First-principles data

Task: estimate the DFT-PBEsol result for the (110) surface of cubic IrRhAl₂ (Fm3̄m) (10.5 Å film).
Answer: density of states within about 0.2 eV of the Fermi energy 0.401 states/eV per atom